Compound  Case  Functional  Remark  Result
Nb(110) slab, initially bare, with N surface coverage of 9.8 atoms per square nanometre  reaction N(g) → N(surface), cell area 0.92 nm²  RPBE//r2SCAN+rVV10  r2SCAN+rVV10 missed its lab check; a rebuilt layer, which a real surface needn't reach  mean energy change of the reaction on going from zero to this coverage -7.16 eV
Rh(100) slab, initially bare, with S surface coverage of 7.0 atoms per square nanometre  reaction 1/2 S2(g) → S(surface), cell area 1.15 nm²  rev-vdW-DF2//r2SCAN+rVV10  r2SCAN+rVV10 missed its lab check; its electronic state is in doubt; r2SCAN+rVV10's magnetism here may be an artefact  mean energy change of the reaction on going from zero to this coverage -3.51 eV; interval-averaged reaction energy (coverage from 3.5/nm² to the current coverage) -3.34 eV
Cl-adsorbed Si(111) (θ = 3.9 Cl/nm², clean starting surface: 2×2 with adatoms and rest atoms)  reaction HCl(g) → Cl(surface) + 1/2 H2(g), cell area 1.53 nm²  HSE06//r2SCAN+rVV10  r2SCAN+rVV10 missed its lab check on metals  mean energy change of the reaction on going from zero to this coverage -1.71 eV
pristine rutile TiO₂(110) after adsorption of 5.2 HBr/nm²  reaction HBr(g) → HBr(surface, split or whole), cell area 1.15 nm²  rev-vdW-DF2//r2SCAN+rVV10  not checked against measurements; a rebuilt layer, which a real surface needn't reach; sensitive to the slab's thickness  mean energy change of the reaction on going from zero to this coverage -0.97 eV; interval-averaged reaction energy (coverage from 3.5/nm² to the current coverage) -0.56 eV
initially bare hexagonal La2O3(0001), after replacing 7.5 O per nm² by 2 Cl each  reaction O(surface) + Cl2(g) → 2 Cl(surface) + 1/2 O2(g), 1.20 nm² cell  r2SCAN+rVV10  not checked against measurements; a rebuilt layer, which a real surface needn't reach  mean energy change of the reaction on going from zero to this coverage -2.25 eV
I-covered (7.7 per nm²) rearranged C54-TiSi₂(001), starting from the bare surface  reaction 1/2 I2(g) → I(surface), cell area 1.57 nm²  RPBE//r2SCAN+rVV10  not checked against measurements; a rebuilt layer, which a real surface needn't reach  mean energy change of the reaction on going from zero to this coverage -0.98 eV; interval-averaged reaction energy (coverage from 5.1/nm² to the current coverage) 0.10 eV
Ru(101̄0) slab, initially bare, with H surface coverage of 8.7 atoms per square nanometre  reaction 1/2 H2(g) → H(surface), cell area 0.92 nm²  r2SCAN+rVV10  this method missed its lab check; its electronic state is in doubt; r2SCAN+rVV10's magnetism here may be an artefact  mean energy change of the reaction on going from zero to this coverage -0.65 eV; interval-averaged reaction energy (coverage from 6.5/nm² to the current coverage) -0.67 eV
Pd(100) slab, initially bare, with Cl surface coverage of 13.2 atoms per square nanometre  reaction HCl(g) → Cl(surface) + 1/2 H2(g), cell area 1.21 nm²  rev-vdW-DF2//r2SCAN+rVV10  r2SCAN+rVV10 missed its lab check; a rebuilt layer, which a real surface needn't reach; its electronic state is in doubt; r2SCAN+rVV10's magnetism here may be an artefact  mean energy change of the reaction on going from zero to this coverage -0.39 eV
initially bare, fully dehydroxylated (siloxane-bridged) α-quartz SiO₂(0001) after loss of 4.9 O/nm² and uptake of 2 F per O lost  reaction O(surface) + 2 HF(g) → 2 F(surface) + H2O(g), cell area 1.44 nm²  RPBE//r2SCAN+rVV10  not checked against measurements; a rebuilt layer, which a real surface needn't reach  interval-averaged reaction energy (coverage from 3.5/nm² to the current coverage) -1.20 eV
initially bare cubic TaN(100), after adsorbing 7.8 O per nm²  reaction O(g) → O(surface), 0.77 nm² cell  rev-vdW-DF2//r2SCAN+rVV10  not checked against measurements; a rebuilt layer, which a real surface needn't reach; r2SCAN+rVV10's magnetism here may be an artefact; the starting surface has a lower form  mean energy change of the reaction on going from zero to this coverage -7.21 eV
Mo(211) slab, initially bare, with S surface coverage of 4.1 atoms per square nanometre  reaction H2S(g) → S(surface) + H2(g), cell area 0.97 nm²  RPBE//r2SCAN+rVV10  r2SCAN+rVV10 missed its lab check; r2SCAN+rVV10's magnetism here may be an artefact  mean energy change of the reaction on going from zero to this coverage -2.33 eV
rearranged form of hydroxylated tetragonal SrTiO3(001), SrO-ended, with OH that bridge two Sr and lattice OH, after replacing 5.0 OH per nm² by Br  reaction OH(surface) + 1/2 Br2(g) → Br(surface) + 1/2 O2(g) + 1/2 H2(g), 1.21 nm² cell  r2SCAN+rVV10  not checked against measurements; a rebuilt layer, which a real surface needn't reach  mean energy change of the reaction on going from zero to this coverage 1.10 eV
pristine rutile GeO₂(110) after adsorption of 8.4 HF/nm²  reaction HF(g) → HF(surface, split or whole), cell area 1.07 nm²  HSE06//r2SCAN+rVV10  not checked against measurements; sensitive to the slab's thickness  mean energy change of the reaction on going from zero to this coverage -1.08 eV; interval-averaged reaction energy (coverage from 5.6/nm² to the current coverage) -0.56 eV
Ag(111) slab, initially bare, with O surface coverage of 10.4 atoms per square nanometre  reaction H2O(g) → O(surface) + H2(g), cell area 0.86 nm²  rev-vdW-DF2//r2SCAN+rVV10  r2SCAN+rVV10 missed its lab check; a rebuilt layer, which a real surface needn't reach  mean energy change of the reaction on going from zero to this coverage 1.98 eV
O-covered InP(110) at a coverage of 8.2 O atoms/nm², starting from the clean surface  reaction O(g) → O(surface), cell area 1.47 nm²  rev-vdW-DF2//r2SCAN+rVV10  r2SCAN+rVV10 missed its lab check on metals; a rebuilt layer, which a real surface needn't reach  mean energy change of the reaction on going from zero to this coverage -6.08 eV
O/H-Ge(110) (one H atop every surface Ge, 4.4 O per nm²)  reaction O(g) → O(surface), cell area 1.36 nm²  RPBE//r2SCAN+rVV10  r2SCAN+rVV10 missed its lab check on metals  mean energy change of the reaction on going from zero to this coverage -5.30 eV